Calculated properties

With DFT-PBE, we obtain for a (111)-oriented slab of PtFe3 (t ≈ 9 Å, outermost Fe atoms replaced with Ni) a density of states within about 0.2 eV of the Fermi energy of 0.997 states/eV per atom, a spin polarization ratio near the Fermi energy of -71.57 % and a largest atomic spin magnetic moment of 2.864 Bohr magnetons.
With DFT-PBE, we obtain for a (10-10)-oriented slab of PdTe2 (thickness ≈ 11 Å) (remark: doubtful) a density of states within about 0.2 eV of the Fermi energy of 0.320 states/eV per atom.
Calculations on a (10-10) slab of sudburyite (PdSb) (P63/mmc) (14.1 Å slab) with DFT-PBE yield a density of states within about 0.2 eV of the Fermi energy of 0.527 states/eV per atom.
Calculations on the (110) surface of PtNiGeSi (Pmc21) (9.1 Å film) with DFT (LDA) yield a density of states within about 0.2 eV of the Fermi energy of 0.372 states/eV per atom.
With DFT-PBEsol, we obtain for CuRuTi2 (P4/mmm) a density of states within about 0.2 eV of the Fermi energy of 0.958 states/eV per atom and a mean Fermi speed of 2.668 10⁵ m/s.
Calculations on a free-standing 2D crystal of SnVSe4 (C2/m) (2 ML) with DFT (LDA) yield a density of states within about 0.2 eV of the Fermi energy of 0.487 states/eV per atom and a largest atomic spin magnetic moment of 0.003 Bohr magnetons.
With DFT-PBEsol, we obtain for the (101) surface of LaMn2Si2 (I4/mmm) (7.4 Å film) a density of states within about 0.2 eV of the Fermi energy of 0.840 states/eV per atom, a spin polarization ratio near the Fermi energy of -6.50 % and a largest atomic spin magnetic moment of 2.510 Bohr magnetons.
With AM05, we obtain for hexagonal close-packed Ti a density of states within about 0.2 eV of the Fermi energy of 1.090 states/eV per atom and a mean Fermi speed of 2.715 10⁵ m/s.
With DFT-PBE, we obtain for WAlCN (P3m1) a density of states within about 0.2 eV of the Fermi energy of 0.247 states/eV per atom, a mean Fermi speed of 3.941 10⁵ m/s, a VRH shear modulus G of 75.56 GPa, a modulus of elasticity (Hill average) of 202.5 GPa, an elastic stiffness coefficient c11 of 347.3 GPa and an elastic stiffness coefficient c12 of 149.9 GPa.
With DFT-r2SCAN, we obtain for a (001) slab of NaCl-type ScC (4.6 Å slab) a density of states within about 0.2 eV of the Fermi energy of 1.176 states/eV per atom.
With DFT (LDA), we obtain for AlNi (R-3m) a density of states within about 0.2 eV of the Fermi energy of 0.376 states/eV per atom and a mean Fermi speed of 6.557 10⁵ m/s.
Calculations on a (001) slab of Pt2GeSi (P21) (5.4 Å slab) with r2SCAN+D3(BJ)-ATM+SOC yield a density of states within about 0.2 eV of the Fermi energy of 0.255 states/eV per atom.
With DFT-PBE, we obtain for a (110) slab of NbTiHfN3 (I4mm) (4.4 Å slab) a density of states within about 0.2 eV of the Fermi energy of 0.514 states/eV per atom.
Calculations on the (11-20) surface of SnGe4C (P3m1) (5.8 Å film) with DFT-PBE yield a density of states within about 0.2 eV of the Fermi energy of 0.271 states/eV per atom.
Calculations on the (11-20) surface of TiWN (P3m1) (7.5 Å film) with DFT (LDA) yield a density of states within about 0.2 eV of the Fermi energy of 0.676 states/eV per atom.
Calculations on a (10-10) slab of Hg2Na (P6/mmm) (4.5 Å slab) with DFT-r2SCAN (remark: doubtful) yield a density of states within about 0.2 eV of the Fermi energy of 0.284 states/eV per atom.
With rev-vdW-DF2, we obtain for a (100) slab of PtPdGeSi (Pmn21) (7.1 Å slab) a density of states within about 0.2 eV of the Fermi energy of 0.395 states/eV per atom.
With DFT (LDA), we obtain for a (110) slab of Heusler SnRh2Mn (4.4 Å slab) a density of states within about 0.2 eV of the Fermi energy of 0.786 states/eV per atom, a spin polarization ratio near the Fermi energy of 32.43 % and a largest atomic spin magnetic moment of 3.651 Bohr magnetons.
Calculations on TiGeSi (F222) with BLYP yield a density of states within about 0.2 eV of the Fermi energy of 0.363 states/eV per atom.
Calculations on the (0001) surface of Pt2Bi3Sb (R-3) (11.9 Å film) with DFT-r2SCAN yield a density of states within about 0.2 eV of the Fermi energy of 0.575 states/eV per atom.
Calculations on a (001)-oriented slab of W2V (~13 Å thick ({110} of the parent cubic lattice), outermost W replaced by Re) with DFT-PBEsol yield a density of states within about 0.2 eV of the Fermi energy of 0.601 states/eV per atom.
With DFT-PBEsol, we obtain for Ga2SbBi (R3m) (remark: doubtful) a density of states within about 0.2 eV of the Fermi energy of 0.071 states/eV per atom.
Calculations on TaGe2 (P6222) with rev-vdW-DF2 yield a density of states within about 0.2 eV of the Fermi energy of 0.381 states/eV per atom.
Calculations on a (100)-oriented slab of InPd2Sb (~8 Å thick, indexed on the ordered crystal's axes, outermost In replaced by Au) with DFT-r2SCAN yield a density of states within about 0.2 eV of the Fermi energy of 0.457 states/eV per atom.